First-principles data

α-AlF3(01-12) at the pentacoordinated surface site, reaction Al(dmae)* + 2 F* → Al vacancy + AlF2(dmae)(g) (dmae = 2-dimethylaminoethoxide) at a top Al atom (originally bonded to 5 F), 1.92 nm² cell / ωB97M-V//r2SCAN+rVV10 (remark: not checked against measurements) / energy required for desorption of the etch product: 5.64 eV